[rev-vdW-DF2] the reaction CH2CHNCH2* → CH2CHNCH* + H* on Al-terminated NiAl(100) (remark: not checked against measurements): ΔE_rxn (species adsorbed separately) = 0.37 eV
[hybrid DFT (HSE06)] N vacancy near the interface of SiO2 on Si3N4 (model 2), 6.3 Å deep in the a-Si3N4 layer measured from interface 2, bonded to 3 Si (remark: one site in one model; this method missed its lab check; includes rebonding): vertical transition level relative to the a-Si3N4 valence band maximum, q = +2 → +1 = 3.11 eV, lattice relaxation energy following the vertical +2 → +1 transition = 1.99 eV, vertical transition level relative to the a-Si3N4 valence band maximum, q = +1 → +2 = -1.00 eV, lattice relaxation energy following the vertical +1 → +2 transition = 2.12 eV, mass-weighted distortion ΔQ (+2/+1) = 13.8 amu^½ Å
[DFT (r2SCAN)] nitrogen substituting for oxygen together with added hydrogen near the amorphous Al2O3/amorphous InGaZn4O7 interface, depth in a-Al2O3 = 0.3 Å, relative to interface 1 (remark: one site in one model; a metastable level in HSE06; the glass itself may hold the carrier; the same calculation in HSE06 missed its lab check): +1/0 trap level above the valence band edge of amorphous InGaZn4O7 = 0.22 eV
[HSE06 on r2SCAN geometries] chlorinated monoclinic HfO2(-111) bearing 2.3 terminal Cl/nm² and 6.9 μ-Cl/nm², recoil ejection of Cl from the surface, Cl bonded to 3 Hf atoms of the slab and 0.47 Å lower than the highest atom, initial velocity along the outward normal, 1.31 nm² supercell, T = 0 K (remark: not checked against measurements): frozen-geometry removal energy E_rem of neutral Cl = 4.91 eV
[r2SCAN on r2SCAN+rVV10 geometries] 2H-WS2 (space group P63/mmc) with Sb replacing 2.08% of the S atoms (7.7×10²⁰ cm⁻³), ordered uncharged dopants in a bulk layered crystal, r2SCAN+rVV10-optimized lattice of the undoped material, spin-orbit effects ignored (remark: the same calculation in HSE06 missed its lab check): optical hole mass with E_F shifted rigidly in the undoped host bands to give the same hole count = 0.791 m_0, bare plasma frequency ω_p of the pristine host under rigid-band p-type doping to the same carrier density = 1.16 eV
[DD-PBE0 on HSE06 geometries] alpha-Al2O3 (#167), complex of a gallium-on-aluminum substitution and a carbon-on-oxygen substitution, charge +3, spin 1/2, about C1 symmetry, nucleus: O with 3 Al at 1.82 to 1.96 Å and 1 Ga at 1.91 Å, 2.69 Å from the atom with the most spin: a_iso(¹⁷O) = -13.0 MHz, A_dip(¹⁷O) (A∥ = A_iso + 2A_dip) = -6.28 MHz, C_Q(¹⁷O) = 2.66 MHz, integrated spin magnetization in the atom's Voronoi volume = 0.034 electrons
[HSE06 on r2SCAN geometries] non-crystalline In–Ga–Zn oxide with [In]:[Ga]:[Zn] = 2:3:1, O atom (bonded to 2 In and 2 Ga at 1.87 to 2.18 Å), pristine structure from quench run 4 (remark: such values missed their lab check; a learned potential made the glass): ¹⁷O quadrupolar coupling constant C_Q = 2.20 MHz
[DD-r2SCAN] hafnon (HfSiO4), yttrium-on-hafnium substitution, total spin moment of 1 μB in the 0 charge state and 0 μB in the -1 charge state: acceptor ionization energy (0/-1) = 1.00 eV, (0/-1) acceptor level below the conduction band = 7.59 eV
[DFT (r2SCAN)] amorphous Ga-Zn-O with Ga:Zn = 1:1, O atom (bonded to 1 Ga and 2 Zn; 3.67 Å from the defect) at an O vacancy (charge 0; the missing O was bonded to 4 Zn; nearest metals Zn at 1.8 Å, Zn at 1.8 Å, Zn at 1.9 Å, Zn at 3.0 Å and Ga at 3.3 Å) (remark: not checked against measurements; a learned potential made the glass; with the core hole its sign may differ): initial-state contribution to the O 1s binding energy shift from the average over O atoms in the defect-free film = -0.39 eV, O 1s binding energy shift in the initial-state approximation, relative to the same atom without the defect = 0.09 eV
[RPBE//r2SCAN+rVV10] crystalline Ga2O3 (C2/m), etch reaction 1/2 Ga2O3(s) + 3 HCl(g) + 2 CH3CN(g) → GaCl3(CH3CN)2(g) + 1.5 H2O(g) (remark: only r2SCAN+rVV10 has a lab check's verdict): ΔE_rxn per atom removed (overall reaction) = -1.55 eV
[r2SCAN+rVV10 on rev-vdW-DF2 geometries] uncoated GaN(10-10) substrate, ordered monolayer of the phosphonic acid C12H11O3P (R-PO(OH)2 → RPO3H* + H*, R = biphenyl-4-yl, H* on a surface anion) (remark: not checked against measurements; a small difference, which magnifies errors; at one density or more, protons moved, so the layer isn't quite the equation's product): differential reaction energy per molecule from 2.43 to 3.04 molecules/nm² (negative = favorable) = -6.9 eV, differential reaction energy per molecule from 3.04 to 4.06 molecules/nm² (negative = favorable) = -2.8 eV
[PBEsol ΔSCF on r2SCAN+rVV10 geometries] pristine anatase TiO2(101), N atom (bonded to 2 H and C, and to Ti of the surface) of intact adsorbed aniline, 0.86 nm⁻² coverage: N 1s binding energy (referenced to the vacuum level of the adsorbate-free surface, calibrated to one measured line) = 405.62 eV